Computed values

compound & case & functional & remark & enthalpy change of the reaction at 298 K [eV] \\
\hline
reaction 5/3 AlH3(N(CH3)3)(g) + MoCl5(g) → Mo(s) + 5/3 AlCl3(g) + 5/3 N(CH3)3(g) + 5/2 H2(g) & - & CCSD(T) with measured sublimation enthalpies & - & -6.04 \\
the reaction RhCl(PF3)2(g) + 1/2 H2O(g) → Rh(s) + 2 PF3(g) + 1/4 O2(g) + HCl(g) & - & CCSD(T) with measured sublimation enthalpies & - & 0.96 \\
the reaction Ru(CH2CHCH2)2(cod)(g) + 39/2 O2(g) → Ru(s) + 14 CO2(g) + 11 H2O(g) & cod: 1,5-cyclooctadiene & ωB97M(2) with measured sublimation enthalpies & the same calculation in ωB97M-V missed its lab check & -84.87 \\
reaction RuCp2(g) + Al(C2H5)3(g) → RuAl(s) + 2 CpH(g) + 3 C2H4(g) + 1/2 H2(g) & - & CCSD(T) with measured sublimation enthalpies and rev-vdW-DF2's formation energy of the solid & - & 1.51 \\